atomic O on Me-amd-precovered (1.9 nm⁻²) Ru(0001), 1.59 nm² cell, Me-amd: N,N'-dimethylacetamidinate | r2SCAN+rVV10//rev-vdW-DF2 (remark: the same calculation in rev-vdW-DF2 missed its lab check on clean surfaces; the clean surface's cell may differ in width) | adsorption energy penalty vs. the clean surface (positive = weaker binding) 0.02 eV